Crystal & Space group & Functional & Result \\
\hline
Ce$_{3}$CmZr$_{4}$O$_{14}$ & R$\bar{3}$m & r2SCAN+U & m$_{e}$* (∥ ab) 0.73 m₀; effective electron mass in the c direction 1.0 m₀ \\
ThH2Cl2 & R-3m & r2SCAN+rVV10 & m$_{e}$* (∥ ab) 1.4 m₀ \\
CsRb$_{2}$LiBr$_{4}$ & Cmcm & r2SCAN+rVV10 & electron effective mass m$_{e}$* along the a direction 0.39 m₀; effective electron mass in the c direction 0.40 m₀; electron effective mass along the b axis 0.41 m₀ \\
Tl$_{4}$MoF$_{7}$ & C2/m & r2SCAN+U & electron effective mass along the b axis 0.61 m₀; effective electron mass at 18° to the c direction 1.2 m₀; effective electron mass at 18° to the a* axis 2.3 m₀ \\